DFT results

## Nb2Co3Al (Cmmm)
DFT-PBEsol results
formation energy: -0.2 eV per atom

## HPbSI (C2/m)
DFT (LDA) results
formation energy: -0.8 eV per atom

## CaB2C2 (I4/mcm)
DFT-PBEsol results
formation energy: -0.4 eV per atom

## W2GaP (P4mm)
r2SCAN+rVV10 results
formation energy: -0.1 eV per atom

## Cs3RbTeHI (I4mm)
DFT-r2SCAN results
formation energy: -1.1 eV per atom

## ZnCdSb4 (Pc)
GAM results
formation energy: 0.0 eV per atom

## SnGe5S2Te4 (Cm)
PET-OMAD-S (machine-learned potential) results
formation energy: -0.2 eV per atom

## AgMg2Ga (R3m)
SOGGA results
formation energy: -0.1 eV per atom

## YCuSe2 (Pnma)
DFT-r2SCAN results
formation energy: -1.4 eV per atom

## AgAuS (P21/m)
SevenNet-l3i5+D3(BJ) (machine-learned potential) results
formation energy: 0.0 eV per atom

## ScVB4 (P6/mmm)
rev-vdW-DF2 results
formation energy: -0.9 eV per atom

## Nb2SnS2Se4 (P3m1)
DFT (LDA) results
remark: doubtful: it includes the strain energy of another functional's geometry
formation energy: -0.7 eV per atom

## WTaNb2C2 (P3m1)
RPA@r2SCAN results
formation energy: -0.5 eV per atom

## TiVNi6 (Cmmm)
SOGGA results
formation energy: -0.4 eV per atom

## MgBeSi2P4 (I-4)
DFT (LDA) results
formation energy: -0.4 eV per atom

## TiHf2 (Cmmm)
BEEF-vdW results
formation energy: 0.1 eV per atom

## HfTiIr2 (Imma)
PET-OMat-S (machine-learned potential) results
formation energy: -0.9 eV per atom

## Mg6SnAl (P4/mmm)
r2SCAN+SOC results
formation energy: -0.1 eV per atom

## molybdenum diarsenide (Fd-3m)
DFT-PBEsol results
formation energy: 0.8 eV per atom

## Sr2IrGe (R3m)
DFT-r2SCAN results
formation energy: -0.6 eV per atom

## ScCu4Ga (F-43m)
SCAN+rVV10 results
formation energy: -0.3 eV per atom

## B2NP (P3m1)
MACE-MPA-0 (machine-learned potential) results
formation energy: -0.3 eV per atom

## Fe6Co4NiPd (C2/m)
PET-OMat-S (machine-learned potential) results
formation energy: 0.0 eV per atom

## Ta2CO (P-3m1)
DFT-PBEsol results
formation energy: -0.9 eV per atom